First-principles data

- Co3NiAl4 intermetallic (Im-3m): DFT-LDA (remark: doubtful: it includes the strain energy of another functional's geometry) energy relative to the composition-weighted average of NiAl and CoAl in their Pm-3m forms 16.52 meV atom⁻¹
- CoNiAl2 intermetallic (P4/mmm): PET-OMat-S (machine-learned potential) energy relative to the composition-weighted average of NiAl and CoAl in their Pm-3m forms 16.55 meV atom⁻¹